crystal; symmetry; case; theory; remark; result
wurtzite gallium(III) nitride; No. 186; Al interstitial (Alᵢ), defect charge +3, concentration 1e20 cm⁻³, carrier-phonon scattering not included; PBEsol (partly with r²SCAN force constants) + T-matrix and Boltzmann transport; "the same calculation in r2SCAN missed its lab check on dopants that give free carriers; the defect's scattering is probably a little low"; "lattice thermal conductivity perpendicular to the c axis at 300 K 73.7 W/m-K; c-axis lattice thermal conductivity κ_L at 300 K 71.0 W/m-K"
thermal ALD of NiAl on Al/Ni-terminated NiAl(110) from Ni(CH2CHCH2)Cp, then Al(N(CH3)2)3, then H2; -; doses: 10 Pa for 2 s then 100 Pa for 10 s then 100 Pa for 10 s, with 5 s purges; a mean-field microkinetic model on rev-vdW-DF2 (worse than guessing on published processes); "this model missed its lab check; the model has no sink for the precursor's carbon, so any that stays limits growth; the cycles deposit an excess of the co-reactant's metal, off the film's composition; the co-reactant alone keeps depositing its own metal"; "net growth per cycle of aluminum at a deposition temperature of 400 °C 860 atoms/nm²; net growth per cycle of nickel at a deposition temperature of 400 °C 0.48 atoms/nm²"